First-principles data

amorphous SiO2 with 4.1 OH per nm², reaction O-H* + Mo(PhEt)2 → O-Mo(PhEt)(PhEt·H)* (Mo(PhEt)2 = bis(ethylbenzene)molybdenum) at a full inhibitor layer of trimethoxy(propyl)silane (bound by Si(nPr)(OMe)3 + H* → SiC5H13O2* + CH4O; 2.8 per nm²), less one molecule per cell,, 1.45 nm² cell, gas at 10 Pa | transition-state theory on optB88-vdW//r²SCAN+rVV10 (remark: not checked against measurements; an unconfirmed saddle; one patch of a glass that a learned potential made; the slab has a lower form; with estimated vibrations) | Arrhenius activation energy at 250 °C, relative to the adsorbed state: 1.56 eV | log10 of the surface reaction rate constant relative to the adsorbed state, k in s⁻¹, T = 250 °C: -2.2 | log₁₀ of the forward reaction rate per surface site (s⁻¹) at 250 °C, back reaction ignored: -6.0